| formula | space group | system | method | remark | result |
|---|---|---|---|---|---|
| alpha-Al2O3 | R-3c | Zn on Al's site next to a vacancy of O, charge -1 | DFT (r2SCAN) | - | Bader charge of one Al atom 2.2 Å from the defect center (lower value of the 2 types at that distance) 2.41 e; Bader charge of one Al atom 2.2 Å from the defect center (higher value of the 2 types at that distance) 2.48 e; Al Bader charge (one atom, 2.4 Å from the defect center) 2.47 e; avg. Bader charge (2 O sites, 2.4 Å from defect center) -1.60 e; avg. Bader charge (2 O sites, 2.5 Å from defect center) -1.64 e; O Bader charge (one atom, 2.7 Å from the defect center) -1.70 e |
| aluminum nitride | - | pair made of a N vacancy and C at the N position (V_N–C_N), q = 0 | DFT (r2SCAN) | - | Al Bader charge (one atom, 1.2 Å from the defect center) 2.17 e; Al Bader charge (one atom, 2.0 Å from the defect center) 2.07 e; avg. Bader charge (2 Al sites, 2.5 Å from defect center) 2.37 e; avg. Bader charge (3 N sites, 2.7 Å from defect center) -2.40 e; avg. Bader charge (2 Al sites, 3.0 Å from defect center) 1.81 e; Al Bader charge (one atom, 3.3 Å from the defect center) 2.37 e |
| bare (110) face of RuAl | - | surface Al atom (bonded to 6 Ru and 2 Al, and to O of the adsorbate; 0.2 Å above the adsorbate-free surface's top heavy atom) beside reacted AlMe2(OiPr) (split into C4H10AlO (on Al and Ru) and CH3 (on Ru)), θ = 1.00 nm⁻² | r²SCAN on r²SCAN+rVV10 geometries | other products may be lower | ground-state Bader charge of Al 1.96 e; final-state Bader charge of Al, including the core-hole charge 0.68 e |
| titanium nitride | #225 | Al at the Ti position (Al_Ti) | DFT (r2SCAN) | - | net Bader charge of aluminum 2.54 e; Al magnetic moment 0.0 μ_B; defect relaxation volume -1.9 Å³; nearest Al–N separation 2.04 Å |
| single Al adatom on suspended single-layer 1H-MoS2 containing one S vacancy in its upper face, at 6% biaxial tension | - | binding site reached from above the sheet | r²SCAN+rVV10 | - | Al Bader charge 1.42 e; Hirshfeld spin moment of Al 0.01 μ_B; total spin moment of the cell 1 μ_B; closest Al–Mo distance 2.56 Å |
| a-SiO2 (4.1 OH/nm²) | - | Al atom (bonded to 4 O of the surface) of the adsorbed product of the step O-H* + (O)2AlCl* → (O)3Al* + HCl (earlier: AlCl3 monomer binds at O-H and loses Cl as HCl, then the grafted group loses Cl as HCl to another O-H), θ = 0.69 nm⁻² | r²SCAN on r²SCAN+rVV10 geometries | one small patch, and a learned potential made the glass; the surface is metastable, as it has a lower form; the product may have lower forms | ground-state Bader charge of Al 2.48 e; final-state Bader charge of Al, including the core-hole charge 2.92 e; Bader electron gain ΔN of the adsorbate in response to core ionization (overestimates the transferred charge) 0.56 |
| clean CoSi2(111) surface with Si–Co–Si trilayer termination | - | Al atom (in CH3AlCl; bonded to C and Cl, and to Co and 2 Si of the surface) of reacted AlMe2Cl (split into CH3AlCl (on Co and Si) and CH3 (on Si)), θ = 0.91 nm⁻² | r²SCAN on r²SCAN+rVV10 geometries | other products may be lower | ground-state Bader charge of Al 2.07 e; final-state Bader charge of Al, including the core-hole charge 1.19 e; Bader electron gain ΔN of the adsorbate in response to core ionization (overestimates the transferred charge) 1.62 |
| single interstitial Al atom in a-GeO2 | - | charge q = +1, average of all cells | DFT (r2SCAN) | a learned potential made the glass | Al Bader charge, transition-state configuration of migration 2.57 e; net spin moment at the migration saddle point 0 μ_B; Al nearest-neighbor distance at the top of the migration barrier 1.71 Å; elastic strain energy of the glass network at the migration transition state 9.04 eV |
| an extra Al atom in phosphosilicate glass with one P to eight Si | - | charge 0, mean over cells | DFT (r2SCAN) | the glass is a bond-switching model; a saddle is unconfirmed | Al Bader charge, transition-state configuration of migration 0.99 e; net spin moment at the migration saddle point 1 μ_B; Al nearest-neighbor distance at the top of the migration barrier 2.09 Å; elastic strain energy of the glass network at the migration transition state 3.99 eV |
| aluminum arsenide | - | As vacancy (V_As), q = +3 | DFT (r2SCAN) | - | avg. Bader charge (4 Al sites, 3.1 Å from defect center) 1.89 e; avg. Bader charge (12 As sites, 4.1 Å from defect center) -1.99 e |
| bare (110) face of NiAl | - | surface Al atom (bonded to 6 Ni and 2 Al, and to N of the adsorbate; 0.2 Å above the adsorbate-free surface's top heavy atom) beside intact adsorbed pyridine, θ = 1.08 nm⁻² | r²SCAN on r²SCAN+rVV10 geometries | - | ground-state Bader charge of Al 1.75 e; final-state Bader charge of Al, including the core-hole charge 0.34 e |
| pristine Al(111) | - | surface Al atom (bonded to 8 Al, and to O of the adsorbate; 0.1 Å above the adsorbate-free surface's top heavy atom; one of 2 alike) beside reacted MoO2Cl2 (split into ClMo (on Al), 2 × O (on Al) and Cl (on Al)), θ = 0.91 nm⁻² | r²SCAN on r²SCAN+rVV10 geometries | other products may be lower | ground-state Bader charge of Al 0.69 e; final-state Bader charge of Al, including the core-hole charge -0.46 e |
| β-gallium oxide | #12 | pair made of H in an interstitial position and Al at the Ga position (H_i–Al_Ga), charge +1, on the Ga site with 6 O at 1.94 to 2.08 Å, atom: Al with 6 O at 1.87 to 1.98 Å, part of the defect | DFT (r2SCAN) | - | ground-state Bader charge of Al 2.53 e |
| pristine Cu(111) | - | Al atom (in C4H13AlN; bonded to 2 H and N, and to 3 Cu of the surface) of reacted AlH3(NEtMe2) (split into C4H13AlN (on Cu) and H (on Cu)), θ = 1.14 nm⁻² | r²SCAN on r²SCAN+rVV10 geometries | other products may be lower | ground-state Bader charge of Al 2.05 e; final-state Bader charge of Al, including the core-hole charge 1.31 e; Bader electron gain ΔN of the adsorbate in response to core ionization (overestimates the transferred charge) 1.38 |
| (2×2)-O/Ru(0001) (0.25 ML, hcp hollow) | - | Al atom (bonded to O and 2 C, and to O of the surface) of intact adsorbed AlMe2(OiPr), θ = 0.99 nm⁻² | r²SCAN on r²SCAN+rVV10 geometries | - | ground-state Bader charge of Al 2.35 e; final-state Bader charge of Al, including the core-hole charge 2.56 e; Bader electron gain ΔN of the adsorbate in response to core ionization (overestimates the transferred charge) 0.38 |
| Mo(110) slab with a p(2×1) array of O adatoms in threefold-coordinated hollows (½ monolayer) | - | Al atom (bonded to O and 2 C, and to O of the surface) of intact adsorbed AlMe2(OiPr), θ = 0.89 nm⁻² | r²SCAN on r²SCAN+rVV10 geometries | at best metastable, as a reacted form is lower | ground-state Bader charge of Al 2.35 e; final-state Bader charge of Al, including the core-hole charge 2.54 e; Bader electron gain ΔN of the adsorbate in response to core ionization (overestimates the transferred charge) 0.37 |
| pristine Co(0001) | - | Al atom (in C4H10Al; bonded to 2 C, and to 3 Co of the surface) of reacted AlEt3 (split into C4H10Al (on Co) and C2H5 (on Co)), θ = 1.19 nm⁻² | r²SCAN on r²SCAN+rVV10 geometries | other products may be lower | ground-state Bader charge of Al 2.00 e; final-state Bader charge of Al, including the core-hole charge 1.16 e; Bader electron gain ΔN of the adsorbate in response to core ionization (overestimates the transferred charge) 1.57 |
| hydroxylated m-HfO2(-111) with terminal and bridging OH coverages of 2.3 and 2.3 nm⁻² | - | Al atom (bonded to 3 C, and to 2 O of the surface) of intact adsorbed AlMe3, θ = 0.76 nm⁻² | r²SCAN on r²SCAN+rVV10 geometries | - | ground-state Bader charge of Al 2.39 e; final-state Bader charge of Al, including the core-hole charge 2.52 e; Bader electron gain ΔN of the adsorbate in response to core ionization (overestimates the transferred charge) 0.30 |